DFT results

amorphous TiO2 with 4.1 OH per nm², tricarbonyl(trimethylenemethane)ruthenium adsorbed on a full inhibitor layer of pyridine (bound by pyridine + H* → C5H6N*; 1.4 per nm²), less one molecule per cell,, 1.46 nm² cell, gas at 10 Pa by transition-state theory on rev-vdW-DF2//r²SCAN+rVV10 (remark: not checked against measurements; one patch of a glass that a learned potential made; with estimated vibrations) => log10 of the equilibrium fractional coverage by the intact molecule, ignoring reactions (250 °C) -9.1
gas-phase reaction SnH3(NEt2) → SnH2(NEt2) + H by a collision-limit estimate on PBE0-D3(BJ) (remark: not checked against measurements) => log10 of an upper bound on the high-pressure rate constant in s⁻¹ (200 °C) -14.5, log10 of an upper bound on the high-pressure rate constant in s⁻¹ (300 °C) -9.0, log10 of an upper bound on the high-pressure rate constant in s⁻¹ (400 °C) -5.2
gas-phase dissociation SnMe2(OMe) → SnMe2 + OCH3 by r²SCAN-D4//ωB97X-D3(BJ) (remark: not checked against measurements) => bond dissociation energy at 0 K 2.25 eV
H⁻ + CHFCl⁺ ion-pair channel of gas-phase CH₂FCl under electron impact by CCSD(T)//ωB97X-D3(BJ) (remark: not checked against measurements) => thermochemical threshold energy at 0 K 11.90 eV
the gas-phase dissociative electron attachment e⁻ + ZrS → Zr⁻ + S by CCSD(T)//ωB97X-D3(BJ) (remark: not checked against measurements; some of this molecule's thresholds have a large triples correction; a ground state's spin is unsure; an atom's spin-orbit lowering may be too small) => thermochemical threshold energy at 0 K 5.25 eV
adsorbed F atom on γ-TiAl(110) with Al termination by r²SCAN+rVV10//rev-vdW-DF2 (remark: the same calculation in rev-vdW-DF2 missed its lab check on binding energies; the slab's lower magnetic state isn't used) => harmonic free energy of adsorption at 10 Pa (200 °C) -4.17 eV, harmonic free energy of adsorption at 10 Pa (300 °C) -3.96 eV, harmonic free energy of adsorption at 10 Pa (400 °C) -3.75 eV
methyl-terminated amorphous SiO₂ with residual OH (2.8 Si-CH₃ and 1.4 OH per nm²), a model of SiOCH, AsH3 adsorbed, lateral cell area 1.45 nm², under 10 Pa of gas by transition-state theory on optB88-vdW//r²SCAN+rVV10 (remark: not checked against measurements; one patch of a glass that a learned potential made; the slab may have a lower form) => log10 of the equilibrium fractional coverage by the intact molecule, ignoring reactions (250 °C) -6.6
gaseous IrCp(SMe2), name: (cyclopentadienyl)(dimethyl sulfide)iridium by ωB97M-V//ωB97X-D3(BJ) (remark: not checked against measurements; a ground state's spin is unsure) => vertical ionization energy 6.20 eV, adiabatic ionization energy 5.77 eV, vertical electron affinity -0.01 eV, adiabatic electron affinity 0.63 eV
amorphous In-Ga-Zn oxide (In:Ga:Zn = 3:1:2), O atom (neighbours Ga at 1.83 Å (which has 4 O), Ga at 2.02 Å (4 O), Zn at 2.12 Å (4 O), In at 2.14 Å (5 O); 1.69 Å from the defect) at an O vacancy (charge +2; the missing O was bonded to 1 In, 1 Ga and 2 Zn; nearest metals Ga at 1.9 Å, In at 2.4 Å, Zn at 2.4 Å, Zn at 2.9 Å and Zn at 3.0 Å) by r²SCAN with a full core hole (remark: such values missed their lab check; a learned potential made the glass; includes a lasting rearrangement of the glass) => shift of the onset of the O K-edge absorption (relative to the same atom without the defect) 0.51 eV, shift of the centroid of the O K-edge absorption (relative to the same atom without the defect) 0.34 eV
clean (0001) facet of Ru, MoO2Cl2 adsorbed on a full inhibitor layer of (dimethylamino)trimethylsilane (bound by SiMe3(NMe2) → SiC5H14N* + ½ H2; 1.9 per nm²), lateral cell area 1.57 nm², under 10 Pa of gas by transition-state theory on rev-vdW-DF2//r²SCAN+rVV10 (remark: not checked against measurements; it binds more strongly between the inhibitors; with estimated vibrations) => log10 of the equilibrium fractional coverage by the intact molecule, ignoring reactions (400 °C) -8.7
one Zr adatom on free-standing monolayer h-BN with a four-atom hole (one N and its three neighbours) whose 6 rim atoms are replaced by O by HSE06+rVV10 on r²SCAN+rVV10 geometries (remark: the same calculation in r2SCAN+rVV10 missed its lab check) => binding energy (at its deepest site, against the free atom, positive if bound) 1.63 eV, energy relative to an adatom on the pristine sheet (at its deepest site) -0.52 eV
HCl(a) → Cl(a) + H(a) on the Rh(111) surface predosed with nitrogen to a coverage of 6.0 atoms/nm², 1.01 nm² of surface per periodic cell by harmonic transition-state theory on RPBE//rev-vdW-DF2 (remark: the layer has a lower arrangement that the search missed; the layer rearranges into a lower form than its reference; any barrier to entering the layer is left out) => log10 of the reaction probability per collision from the gas (300 °C, if the layer doesn't block it) -2.5
As in place of one Si atom 4.6 Å below the Si/Ti-terminated C54-TiSi2(131) surface, axes a < b < c by BEEF-vdW on rescaled rev-vdW-DF2 geometries (remark: the same calculation in rev-vdW-DF2 missed its lab check on pure metals) => substitution energy (As taken from gaseous AsH3 minus 3/2 H2, Si returned to solid Si) -0.63 eV
NH₂/NH-terminated β-Si₃N₄(0001) with 6.0 NH₂ nm⁻² and 6.0 NH nm⁻², surface N atom (bonded to Si, and to Mo of the adsorbate; accepting an H bond from N; level with the adsorbate-free surface's top heavy atom) beside the adsorbed product of the step N-MoCl4* + N2H4 → N-MoCl3(NHNH2)* + HCl (earlier: MoCl5 binds at N-H and loses Cl as HCl), surface concentration Γ = 0.67 nm⁻² by PBEsol ΔSCF on r²SCAN+rVV10 geometries (remark: its lab check passed, but had no case like this; the product may have lower forms) => core-level N 1s binding energy (from the vacuum level of the adsorbate-free surface, calibrated to one measured line) 400.70 eV, core-level N 1s binding-energy shift (relative to the substrate's own line) 0.15 eV
the aqueous cleavage of the Si-Si bond of Si(SiH3)2(OH)-SiH3 (a cluster model of silicon) by HF, 4 further explicit waters, etchant at 1 mol/L, associative path by PBE0-D3(BJ)/SMD//B3LYP-D4 (remark: this method missed its lab check) => Gibbs energy of the reactant complex relative to the separated reactants (25 °C) 19.8 kJ/mol, Gibbs energy of the first transition state relative to the separated reactants (Si-F forms, 25 °C) 71.5 kJ/mol, Gibbs energy of the first intermediate relative to the separated reactants (adduct, 25 °C) 63.8 kJ/mol, Gibbs energy of the second transition state relative to the separated reactants (Si-Si breaks, 25 °C) 94.5 kJ/mol, Gibbs energy of the second intermediate relative to the separated reactants (with the bond broken and a new group on the center, 25 °C) 83.6 kJ/mol, Gibbs energy of the third transition state relative to the separated reactants (H transfer, 25 °C) 83.4 kJ/mol
gas-phase electron-impact dissociative ionization Ni(O₂CH) + e⁻ → Ni⁺ + O₂CH + 2e⁻ by B2GP-PLYP-D3(BJ)//ωB97X-D3(BJ) (remark: not checked against measurements) => thermochemical threshold energy at 0 K 11.87 eV
Cu (Fm-3m), free-standing 1.07 nm thick (100) film, 6 atomic layers, with 7.8 H atoms/nm² adsorbed in an ordered layer on the top face by RPBE on rescaled r²SCAN geometries => density of states at the Fermi level (per atom of the conductor) 0.304 states/(eV atom)
amorphous In-Ga-Zn-O (In:Ga:Zn = 2:1:1), nearest metal to an H on metal at an O vacancy holding two H (charge 0) by HSE06 ΔSCF on r²SCAN geometries (remark: not checked against measurements; a learned potential made the glass; some sites include a lasting rearrangement of the glass) => core-level Ga 2p binding-energy shift (relative to its element's mean in the defect-free film, mean over 4 sites where that is Ga) -0.02 eV, core-level Ga 2p binding-energy shift (relative to its element's mean in the defect-free film, lowest of 4 sites where that is Ga) -0.31 eV, core-level Ga 2p binding-energy shift (relative to its element's mean in the defect-free film, highest of 4 sites where that is Ga) 0.30 eV, scatter (1σ) of the core-level Ga 2p binding-energy shift (over 4 sites where that is Ga) 0.25 eV, core-level In 3d binding-energy shift (relative to its element's mean in the defect-free film, mean over 5 sites where that is In) 0.31 eV, core-level In 3d binding-energy shift (relative to its element's mean in the defect-free film, lowest of 5 sites where that is In) 0.13 eV
hydrogen-free a-SiOC containing 9 at.% carbon (Si₄₂C₁₀O₆₄ cell), one Ne atom, at the saddle point of the bottleneck found in one amorphous cell, encircled by 10 Si, 1 C and 9 O atoms, centered 2.34 Å from the closest unperturbed network atom, Ne and O making the closest contact at 2.43 Å by r²SCAN+rVV10 (remark: the glass is a bond-switching model) => harmonic wavenumber of the guest with the glass held still (highest mode) 260 cm-1, harmonic wavenumber of the guest with the glass held still (2nd highest mode) 100 cm-1
an isolated pair of neutral Ru and Sn atoms, lowest electronic state found, spin-unrestricted by scalar-relativistic Hartree-Fock (remark: unlike r2SCAN's) => net number of unpaired spins (2 Å apart) 0.00, net number of unpaired spins (2.2 Å apart) 0.00
gas-phase reaction PCl2I → PCl2 + I by a collision-limit estimate on r²SCAN-D4//PBE0-D3(BJ) (remark: not checked against measurements) => log10 of an upper bound on the high-pressure rate constant in s⁻¹ (200 °C) -3.9, log10 of an upper bound on the high-pressure rate constant in s⁻¹ (300 °C) -0.4, log10 of an upper bound on the high-pressure rate constant in s⁻¹ (400 °C) 2.1
hydrogen–bromine neutral-atom pair in isolation, for the lowest-energy unrestricted determinant found by scalar-relativistic r²SCAN => net number of unpaired spins (0.6 Å apart) 0.00, net number of unpaired spins (0.7 Å apart) 0.00, net number of unpaired spins (0.8 Å apart) 0.00, net number of unpaired spins (0.9 Å apart) 0.00, net number of unpaired spins (1 Å apart) 0.00, net number of unpaired spins (1.1 Å apart) 0.00
hydrogenated amorphous silicon carbide (SiC:H) with 42% H (modelled as Si40C44H60), reaction Si-H + H2 → Si-H + H2 of one molecule with one Si-H bond, at one 1.49 Å bond picked for a low transition state, with the attacked Si bonded to 1 H and 3 C, and the leaving H to 1 Si by transition-state theory on r²SCAN+rVV10 (remark: not checked against measurements; the glass is a bond-switching model; other bonds change too; no tunnelling or back reaction) => log10 of the prefactor in s⁻¹ (including the zero-point term, 900 °C) 11.6
interstitial Cl in amorphous In-Ga-Zn oxide (In:Ga:Zn = 1:1:2), at a site where it rests at charge -1 as a chloride ion, with Cl bonded to Ga at 2.61 Å, In at 2.62 Å, In at 2.70 Å, Fermi level at the conduction band minimum, against ½Cl2 by hybrid DFT (HSE06) (remark: a learned potential made the glass; not checked against measurements; one site in one model) => formation energy (charge -1) -0.98 eV
amorphous InGaZnO4 (cooled at 3 K/ps), In atom (bonded to 5 O; 3.72 Å from the defect) at interstitial H (charge -1; as H on metal; nearest metals Zn at 1.6 Å, Zn at 1.8 Å, Ga at 2.8 Å, Ga at 3.0 Å and In at 3.1 Å) by LAK on r²SCAN geometries (remark: such values missed their lab check, which had only other elements; a learned potential made the glass; usually not the lowest form at this charge) => quadrupole coupling C_Q of ¹¹⁵In 413 MHz
gas-phase dissociation Si(iPr)Cl3 → SiCl3 + iPr by CCSD(T)//ωB97X-D3(BJ) (remark: not checked against measurements) => bond dissociation energy at 0 K 3.80 eV
Al₄Ca (No. 139), point defect Nᵢ by r²SCAN + defect scattering theory (remark: not checked against measurements) => residual resistivity in the dilute limit (averaged over directions) 32.6 μΩ cm per at.%, residual resistivity in the dilute limit (along a) 18.0 μΩ cm per at.%, residual resistivity in the dilute limit (along c) 61.9 μΩ cm per at.%
the gas-phase dissociative ionization e⁻ + TaCl4(OH) → TaCl3(OH)⁺ + Cl + 2 e⁻ by ωB97M-V//ωB97X-D3(BJ) (remark: not checked against measurements) => thermochemical threshold energy at 0 K 10.53 eV
Mg₄Ir₇As₆ (No. 229), r2SCAN-relaxed structure by LAK + Boltzmann transport with a constant mean free path (remark: the same calculation in r2SCAN missed its lab check) => ordinary weak-field Hall coefficient at 295 K (negative if electron-like) 5.51 ×10⁻¹⁰ m³/C
AlH₂Cl adsorbed on the Ir(111) surface by rev-vdW-DF2 (remark: a bond is so stretched that an adsorbate may be little more than its pieces) => zero-point energy change on adsorption 0.07 eV, net Bader charge on the adsorbate 1.05 e, work function change on adsorption (one adsorbate per 1.03 nm²) 0.05 eV, highest harmonic wavenumber of the adsorbate 2010 cm-1
A15 Nb3Ga (Pm-3n), r2SCAN structure by LAK + Boltzmann transport with a constant mean free path (remark: the same calculation in r2SCAN missed its lab check; the lattice has imaginary phonons at 295 K in one or more functionals; the mean Hall coefficient's sign depends on the scattering that is assumed) => ordinary weak-field Hall coefficient at 295 K (negative if electron-like) -0.832 ×10⁻¹⁰ m³/C
the gas-phase ion-pair formation e⁻ + Zr(NH2)(NMe2) → Zr(NH2)⁺ + NMe2⁻ + e⁻ by B2GP-PLYP-D3(BJ)//ωB97X-D3(BJ) (remark: not checked against measurements; a ground state's spin is unsure) => thermochemical threshold energy at 0 K 9.41 eV